DFT results

According to PBEsol, tetragonal Nb$_{5}$B$_{2}$Si in I4/mcm, #140 has a density of 7.674 g/cm^3, a mean nearest-neighbour distance of 2.335 Å, a unit-cell parameter a of 6.204 Å, a unit cell dimension c of 11.56 Å and a first-shell ⟨d⟩ at the Nb site of 2.660 Å.
At the PBEsol level, tetragonal BaTi$_{2}$SnS$_{6}$ in P4/mmm, #123 shows a density of 4.303 g/cm^3, a mean nearest-neighbour distance of 2.543 Å, a unit-cell parameter a of 4.728 Å, a unit cell dimension c of 9.393 Å and a mean bond length between the Ba site and its 12 nearest neighbours of 3.378 Å.